We ran PBEsol (partly with r2SCAN force constants) + T-matrix and Boltzmann transport on a lithium-on-gallium substitution in ZnInGaO₄ (No. 160) (ordered model, charge -2, no free-carrier scattering, 1e20 defects/cm³, averaged over directions) (remark: the same calculation in r2SCAN missed its lab check on dopants that give free carriers; the defect's scattering is probably a little low; the real, disordered material conducts heat much less well) and found that its lattice thermal conductivity (T = 300 K, boundary mean free path Λb = 20 nm) is 4.84 W m⁻¹ K⁻¹, its lattice thermal conductivity (T = 300 K, boundary mean free path Λb = 100 nm) is 8.34 W m⁻¹ K⁻¹ and its lattice thermal conductivity (T = 300 K, boundary mean free path Λb = 1000 nm) is 13.9 W m⁻¹ K⁻¹.
We ran DFT-LDA on polar Pca2₁ orthorhombic ZrO₂ ((001) film at -3% biaxial strain, lowest unconstrained path found for polarization reversal in 32 formula units) (remark: not checked against measurements; the path passes a structure below both polar states) and found that its ferroelectric switching energy barrier is 28.4 meV per formula unit.
When the reaction C-H* + RuO4 → C-(RuO4·H)* at a full inhibitor layer of 1,3-dimethylimidazol-2-ylidene (bound by IMe + H* → C5H9N2*; 0.7 per nm²) on model SiOCH: methylated a-SiO₂, 2.8 Si-CH₃ nm⁻², 1.4 OH nm⁻² (1.45 nm² cell, gas at 10 Pa) is calculated with transition-state theory on r2SCAN+rVV10 (remark: not checked against measurements; an unconfirmed saddle; one patch of a glass that a learned potential made; the product can fall back, so it assumes a further step that takes 1 s; the slab may have a lower form; with estimated vibrations), the log10 of the site-normalised net rate (s⁻¹) at 150 °C, parallel reactions not considered is -8.2, the log10 of the site-normalised net rate (s⁻¹) at 250 °C, parallel reactions not considered is -6.7 and the log10 of the site-normalised net rate (s⁻¹) at 350 °C, parallel reactions not considered is -6.2.
When the aqueous species Ge(C₂O₄)(OH)₃(H₂O)⁻ (octahedral, singlet, ligand bound by 2 carboxyl O; ligand, in any protonation state: oxalate) is calculated with ωB97M-V/SMD//B3LYP-D4 with 12 explicit outer waters, the combined IAO charge of all outer-sphere H2O molecules is -0.15 e.
When the [WO₃F(OH)]²⁻ dianion in the aqueous phase (distorted trigonal bipyramidal, singlet) is calculated with ωB97M-V/SMD//B3LYP-D4 with no outer waters, the orbital energy of the HOMO is -9.617 eV, the ε_LUMO (orbital may be diffuse) is 1.055 eV, the continuum solvation free energy ΔG_solv is -912.7 kJ/mol and the electric dipole moment with respect to the center of mass is 3.04 D.
When polar Pca2₁ Hf₀.₅Zr₀.₅O₂ containing Al on 6.25% of cation sites together with compensating O-site vacancies on 1.56% of O sites ((111) film at 0% biaxial strain, one quasi-random Hf15Zr15Al2O63 cell, lowest unconstrained path found for polarization reversal in 32 formula units) is calculated with HSE06 on r2SCAN+rVV10 geometries (remark: the saddle is unconfirmed), the theoretical band gap (at the transition state) is 5.29 eV.
We ran B2GP-PLYP-D3(BJ)//ωB97X-D3(BJ) on the gas-phase dissociative ionization e⁻ + SeO2Br2 → SeO2Br⁺ (rearranged) + Br + 2 e⁻ (remark: not checked against measurements) and found that its thermochemical threshold at 0 K is 10.40 eV.
We ran PBE0-D3(BJ)/SMD//B3LYP-D4 on the aqueous cleavage of the Zn-O bond of Zn(OH)(H2O)2-OGa(OH)2(H2O) (a cluster model of an oxide of In, Ga, Zn or Sn, such as IGZO or ITO) by water (3 further explicit waters, in pure water, hydrolysis) (remark: this method missed its lab check; includes the metal's uptake of water; the metal may hold too few waters; forms with a further bridge, which can be much lower, were left out) and found that its reactant-complex free energy at 25 °C, referenced to the free reactants is -12.5 kJ/mol, its ΔG‡ (Zn–O cleavage, 25 °C, vs. separated reactants) is 25.9 kJ/mol and its free energy of the product complex with respect to the isolated reactants at 25 °C is 1.8 kJ/mol.
When the gas-phase reaction MoCl5 + cyclo[OSiH2OSiH2] → Mo(OSiH2OSiH2Cl)Cl4 (second reactant: a molecular model of a siloxane ring of two Si; surface modeled: silica) is calculated with transition-state theory with Eckart tunneling on ωB97M-V//ωB97X-D3(BJ) (remark: not checked against measurements; overstated, as the saddle lies below the reactants), the log10 of the fraction of collisions leading to reaction at 100 °C (high-pressure limit) is -0.4, the log10 of the fraction of collisions leading to reaction at 200 °C (high-pressure limit) is -1.4, the log10 of the fraction of collisions leading to reaction at 300 °C (high-pressure limit) is -2.1 and the log10 of the fraction of collisions leading to reaction at 400 °C (high-pressure limit) is -2.6.
When a Ga atom (bonded to 5 O; to 4 O without the defect; 3.96 Å from the defect) at interstitial H (charge -1; as H on metal; nearest metals In at 1.8 Å, Zn at 1.9 Å, Zn at 1.9 Å, Zn at 2.3 Å and Ga at 3.2 Å) in amorphous multicomponent oxide with In, Ga and Zn cations in a mole ratio of 2:1:1 is calculated with r²SCAN (remark: such values missed their lab check; a learned potential made the glass; usually not the lowest form at this charge; the sign means little, as η is near 1), the nuclear quadrupole coupling constant C_Q of ⁷¹Ga is -18.7 MHz and the quadrupole asymmetry parameter η is 0.99.
We ran PW6B95-D3(BJ)//ωB97X-D3(BJ) on the gas-phase reaction MoF6 + Si(NH2)(OSiH3)3 → Mo(NH2)F5 + SiF(OSiH3)3 (second reactant: a molecular model of an amino group on oxide; surface modeled: silicon oxynitride) (remark: not checked against measurements) and found that its ΔH_rxn at 298 K is -63.0 kJ/mol.
We ran rev-vdW-DF2//r2SCAN+rVV10 on (cyclopentadienyl)trimethoxohafnium adsorbed on a full inhibitor layer of (dimethylamino)trimethylsilane (bound by SiMe3(NMe2) → SiC5H14N* + ½ H2; 1.9 per nm²), less one molecule per cell, on clean (0001) facet of Ru (1.57 nm² cell) (remark: not checked against measurements) and found that its E_ads of the molecule (negative = bound) is -1.84 eV.
When MoF6 adsorbed on a full inhibitor layer of acetic acid (bound by AcOH → C2H3O2* + ½ H2; 7.4 per nm²) on bare W(110) (1.48 nm² cell) is calculated with rev-vdW-DF2//r2SCAN+rVV10 (remark: not checked against measurements; the adsorbed precursor is ionized, so this holds only at about one per cell), the E_ads of the molecule (negative = bound) is -1.46 eV.
When a Xe atom (bonded to 2 F) of intact adsorbed XeF2 on amorphous Al2O3 with 7.2 OH per nm² (coverage 0.90 per nm²) is calculated with r2SCAN+rVV10 (remark: one small patch, and a learned potential made the glass; the surface is metastable, as it has a lower form; at best metastable, as a reacted form is lower), the minimum bond distance r_min(Xe–F) is 1.95 Å, the max. Xe-F bond distance is 2.13 Å and the z coordinate relative to the highest non-hydrogen atom of the slab without adsorbate is 0.6 Å.
When Cu on Ga's site in wurtzite GaN (P63mc) (in its lowest form at each charge) is calculated with HSE (remark: a doubtful electronic state; not checked against measurements), the thermodynamic transition level ε(0/-1) relative to the valence band maximum at a hydrostatic volumetric strain of -1.5% is 1.057 eV, the thermodynamic transition level ε(0/-1) relative to the valence band maximum at a hydrostatic volumetric strain of +1.5% is 1.005 eV, the (0/-1) charge transition level above the VBM at +2% biaxial strain in the (001) plane is 0.885 eV, the Fermi level above EV at which the stable charge state changes between 0 and -1, for the lowest-energy defect orientation at -1% strain under uniaxial stress along [100] is 1.026 eV and the Fermi level above EV at which the stable charge state changes between 0 and -1, for the lowest-energy defect orientation at +1% strain under uniaxial stress along [100] is 1.028 eV.
When rock-salt SnSb (Fm-3m) (r2SCAN structure) is calculated with r2SCAN + SOC + Boltzmann transport with a constant mean free path (remark: the same calculation in r2SCAN missed its lab check; without dispersion, so weakly bound layers or chains may lie too far apart), the apparent charge-carrier density from the modulus of the mean Hall constant at 295 K is 4.40 ×10²² cm⁻³ and the carrier Hall mobility normalised to a mean free path of 1 nm at 295 K is 1.40 cm²/Vs.
We ran harmonic transition-state theory on optB88-vdW//rev-vdW-DF2 on the reaction MoO(OH)Br2* + H* → MoOBr2* + H2O* on Si-terminated hexagonal MoSi2(10-11) (remark: the same calculation in rev-vdW-DF2 missed its lab check on barriers; only an estimate, as no saddle converged) and found that its log10 of the site-normalized forward rate constant in s⁻¹ at unit coverages, 200 °C is 0.0, its log10 of the site-normalized forward rate constant in s⁻¹ at unit coverages, 300 °C is 2.2, its log10 of the site-normalized forward rate constant in s⁻¹ at unit coverages, 400 °C is 3.8 and its log10 of the reverse rate coefficient in s⁻¹ per surface site at 300 °C, for unit coverages of the reacting species is 5.6.
When an isolated system of one neutral zinc atom and one neutral lutetium atom (lowest electronic state found, head-on collision, by centre-of-mass energy) is calculated with scalar-relativistic Hartree-Fock (remark: not checked against measurements), the distance of closest approach r0 at E = 1000 eV is 0.650 Å and the distance of closest approach r0 at E = 3000 eV is 0.4742 Å.
When a bilayer of α-In2Se3 (fourfold side down) on α-In2Se3 (fourfold side up) in AcBbA BcCaB stacking (at +2% biaxial strain, sites lettered from the bottom, anions in capitals) is calculated with rev-vdW-DF2 with spin-orbit coupling (remark: not checked against measurements; a layer's own planes slip at some shifts, so it may keep its form only by symmetry), the valence-band maximum (VBM) aligned to the vacuum above the slab (at a fraction 0.36 of the Γ→M line) is -6.548 eV, the layer-projected weight of the valence band maximum (VBM) on layer 1 from the bottom is 49 %, the layer-projected weight of the valence band maximum (VBM) on layer 2 from the bottom is 51 %, the conduction band edge at Γ with respect to the vacuum level above the slab is -6.132 eV, the proportion of the conduction-band-edge state localised in layer 1 from the bottom is 47 % and the proportion of the conduction-band-edge state localised in layer 2 from the bottom is 53 %.
When a tungsten-on-scandium substitution in cubic Sc₂O₃ (on the 8a site with 6 O neighbours at a mean 2.12 Å, with the pure elements as reservoirs) is calculated with HSE (remark: a hybrid suits this metal reservoir poorly; not checked against measurements), the energy of formation for net charge -1 with the electron chemical potential at the VBM is 12.06 eV.
We ran r2SCAN+rVV10 on a shorted capacitor of tetragonal (P4mm) BaTiO3 (001) between Rh(001) electrodes (17 cation planes thick, ending in BaO, fcc Rh strained to fit the film, abrupt single-domain model, planes counted from the interface that the polarization points away from) (remark: not checked against measurements) and found that its out-of-plane polar cation–anion displacement in cation layer 13 is 0.15 Å, its out-of-plane polar cation–anion displacement in cation layer 14 is 0.15 Å, its out-of-plane polar cation–anion displacement in cation layer 15 is 0.15 Å, its out-of-plane polar cation–anion displacement in cation layer 16 is 0.15 Å and its out-of-plane polar cation–anion displacement in cation layer 17 is 0.16 Å.
We ran LAK on r2SCAN geometries on an O atom (bonded to 2 In and 1 Zn; to 3 In and 1 Zn without the defect; 2.41 Å from the defect) at an O vacancy (charge +2; the missing O was bonded to 3 In and 1 Zn; nearest metals Zn at 1.9 Å, In at 2.3 Å, In at 2.4 Å, In at 2.6 Å and In at 3.4 Å) in amorphous multicomponent oxide with In, Ga and Zn cations in a mole ratio of 3:1:2 (remark: such values missed their lab check; a learned potential made the glass; includes a lasting rearrangement of the glass) and found that its ¹⁷O C_Q is 3.50 MHz.
We ran harmonic transition-state theory on RPBE//rev-vdW-DF2 on the reaction AlCpCl2* → AlCpCl* + Cl* on Al/Co-terminated CoAl(110) and found that its lg(k_fwd/s⁻¹) at 200 °C is 11.3, its lg(k_fwd/s⁻¹) at 300 °C is 11.6, its lg(k_fwd/s⁻¹) at 400 °C is 11.7, its log10 of the reverse rate coefficient in s⁻¹ per surface site at 300 °C, for unit coverages of the reacting species is 10.1 and its log10 of the reactive uptake coefficient per gas-surface collision at T = 300 °C is 0.0.
We ran HSE06 (partly with r2SCAN force constants) + T-matrix and Boltzmann transport on Hf on Al's site in wurtzite AlN (P63mc) (charge +1, no free-carrier scattering, 1e20 defects/cm³, averaged over directions) (remark: the same calculation in r2SCAN missed its lab check on dopants that give free carriers; the defect's scattering is probably a little low) and found that its loss of lattice thermal conductivity (LTC) at 300 K is 67 % and its thermal resistivity increment ΔW (300 K) is 5.9 m K/kW.